Crystal; Symmetry; Method; Result
PbNa6Br8; Fm-3m, no. 225; r2SCAN shifted to the HSE06 gap with spin–orbit coupling; "photon energy hν at the 10 per micron onset of direct absorption 4.13 eV; α_direct at λ = 589 nm 0.00 per μm; ideal PCE at 0.5 μm absorber thickness (direct transitions only) 0.0 %"
IrCoHf; Imma, no. 74; r2SCAN meta-GGA; "real part of the relative permittivity at 633 nm 0.70; imaginary dielectric function ε_2(633 nm) 33"
Mo4Nb3Ta2; P-3m1, no. 164; r2SCAN meta-GGA; bulk modulus B 224 GPa
PbAl2O4; Ama2; HSE06 hybrid DFT; "theoretical minimum vertical gap between the valence and conduction bands 5.27 eV; theoretical band gap with SOC 5.02 eV; theoretical minimum direct band gap with spin-orbit coupling 5.02 eV"
IrCrCuO6; Cc, no. 9; r2SCAN+U; "Cu 3d electron count per atom (filled states) 9.2; occupied Cu 3d band center relative to the valence band maximum -3.83 eV; Cr 3d electron count per atom (filled states) 3.9; occupied Cr 3d band center relative to the valence band maximum -3.49 eV; Ir 5d electron count per atom (filled states) 6.2; occupied Ir 5d band center relative to the valence band maximum -4.83 eV"
Pd3SrO4; Pm-3n, no. 223; r2SCAN meta-GGA; "real part of the relative permittivity at 633 nm -0.06; imaginary dielectric function ε_2(633 nm) 9.9"
Ga2CuMg3Y3; P-62m, no. 189; r2SCAN meta-GGA; bulk modulus B 65 GPa
Ta2B; I4/mcm; r2SCAN meta-GGA; "Ta-5d N(E_F) per eV per Ta atom 0.56; B-2p N(E_F) per eV per B atom 0.067"